First-principles data

A vacancy on the silver sublattice in YAgTe2 [P3m1, trigonal] was studied in r2SCAN, against HSE06's band edges, where its donor ionization energy ΔE_D from the conduction band edge equals 1.78 eV. Within r2SCAN, against HSE06's band edges, hydrogen in an interstitial position in Lu2Te3 (lutetium(III) telluride) [R-3, rhombohedral] is found to have a donor ionization energy ΔE_D from the conduction band edge of 1.01 eV, an acceptor level position above E_v of 0.59 eV and a distance of the deepest charge transition level from the closer band edge of 0.59 eV. Within r2SCAN, against HSE06's band edges, a tellurium substitutional on iodine in Sr8PN3I4 [R-3m, rhombohedral] is found to have a donor ionization energy ΔE_D from the conduction band edge of 1.79 eV, an acceptor level position above E_v of 0.79 eV and a distance of the deepest charge transition level from the closer band edge of 0.79 eV. Hydrogen in an interstitial position in Rb2Sn2O3 [Cmcm, orthorhombic] was studied in r2SCAN, against HSE06's band edges, where its donor ionization energy ΔE_D from the conduction band edge equals 1.14 eV, its acceptor level of interstitial hydrogen above the valence-band maximum equals 1.13 eV and its distance of the deepest charge transition level from the closer band edge equals 1.13 eV. Within r2SCAN, against HSE06's band edges, P on S's site in defect chalcopyrite CdAl2S4 [I-4] is found to have a donor ionization energy ΔE_D from the conduction band edge of 2.54 eV, an acceptor ionization energy of the dopant of 2.13 eV and a distance of the deepest charge transition level from the closer band edge of 1.80 eV. An antimony substitutional on tellurium in K2ZnTe2 [Ibam, orthorhombic] was studied in r2SCAN+rVV10, against HSE06's band edges, where its donor ionization energy ΔE_D from the conduction band edge equals 2.63 eV, its acceptor ionization energy of the dopant equals 1.34 eV and its distance of the deepest charge transition level from the closer band edge equals 1.34 eV. Within r2SCAN+rVV10, against HSE06's band edges, hydrogen in an interstitial position in half-Heusler ZrRhSb is found to have a donor ionization energy ΔE_D from the conduction band edge of 0.55 eV, an acceptor level position above E_v of 1.00 eV and a distance of the deepest charge transition level from the closer band edge of 0.55 eV. A thallium substitutional on lead in tetragonal CsPb2Cl5 was studied in r2SCAN+rVV10, against HSE06's band edges, where its donor ionization energy ΔE_D from the conduction band edge equals 3.55 eV, its acceptor ionization energy of the dopant equals 1.25 eV and its distance of the deepest charge transition level from the closer band edge equals 1.25 eV.